Simulation summary

When Bi2CoZr in P3m1 is calculated with r2SCAN, the volume is 23.5 Å^3/atom. We ran r2SCAN on Co3SeS4 in R3m and found that its volume is 16.7 Å^3/atom. We ran r²SCAN+rVV10 on Ta2CS2 in P-3c1 and found that its volume is 16.4 Å^3/atom. When LuMn23Co24 in I4/mmm is calculated with r2SCAN, the volume is 11.7 Å^3/atom. We ran r2SCAN on CaPd3 in P63/mmc and found that its volume is 17.2 Å^3/atom. We ran r2SCAN on Ti4In2N3 in R-3m (non-spin-polarized) and found that its volume is 13.2 Å^3/atom. When TiCu2Cl6 in P-1 is calculated with r²SCAN+rVV10, the volume is 20.9 Å^3/atom. We ran r²SCAN+rVV10 on YB3O6 in P-1 and found that its volume is 10.0 Å^3/atom. When AlCaLi2NaSiN4 in Pc is calculated with r2SCAN, the volume is 10.8 Å^3/atom. We ran r2SCAN on In2Cs3Sb3 in Cmcm and found that its volume is 41.0 Å^3/atom. When Ru4Ba5O15 in R-3m is calculated with r2SCAN, the volume is 14.7 Å^3/atom. When Sn14Ni16Zr15Sb2 in Cm is calculated with r2SCAN, the volume is 19.4 Å^3/atom. When TaSrNaSiO6 in F-43m is calculated with HSE06, the volume is 10.7 Å^3/atom. We ran r2SCAN on Ba3CeIr2O9 in P63/mmc and found that its volume is 14.8 Å^3/atom. We ran r²SCAN+rVV10 on Bi9Te13 in Cm and found that its volume is 43.1 Å^3/atom. When In2Ba2Te3 in R-3m is calculated with r²SCAN+rVV10, the volume is 38.1 Å^3/atom.